DFT results

DD-r²SCANH run on Sc2S3 [Fddd] finished: difference between the lowest direct and fundamental band gaps (E_dir − Eg) in DD-r2SCANH = 0.03 eV